| formula | space group | system | theory | remark | effective mass of electrons [mₑ] |
|---|---|---|---|---|---|
| InGa₃Al₄N₈ | P3m1, No. 156 | - | DFT-r2SCAN | - | 0.33 |
| Cu₂Al₂GeO₆ | C2/m, No. 12 | - | DFT-r2SCAN | - | 0.61 |
| B₃AlN₂As₂ | Pm, No. 6 | - | TASK | - | 0.27 |
| Cs2LiFeCl6 | Fm-3m | - | DFT-PBEsol | not the ground state; doubtful | 2.62 |
| GaAl₄As₂Sb₃ | I4̄m2, No. 119 | -1.5% biaxial strain parallel to (001) | DFT-PBEsol | - | 0.18 |
| Mg₆TiO₈ | Fm3̄m, No. 225 | under uniaxial strain of +2% in the [001] direction | DFT-r2SCAN | doubtful | 3.15 |
| RbCuF₆ | R3̄m, No. 166 | lattice parameters set to RbAgF₆ values | DFT-PBEsol | doubtful | 3.66 |
| BaAgAsS₄ | I4̄, No. 82 | - | DFT-r2SCAN | doubtful | 0.67 |
| C₁₂H₈AgN₅O₃ | C2, No. 5 | - | HISS | - | 2.19 |
| Bi₂InS₄I | C2/m, No. 12 | -1.5% biaxial strain parallel to (001) | DFT-PBEsol | - | 0.35 |
| Na2AuGaF6 | C2/m | - | GLLB-SC | - | 1.26 |
| Pb₄Nb₂O₉ | P6₃/m, No. 176 | - | DFT (LDA) | - | 1.07 |